Simulation summary

[HSE06] Au3Ag2Sn2 in C2/m (remark: doubtful: it includes the strain energy of another functional's geometry): formation energy = -0.03 eV/atom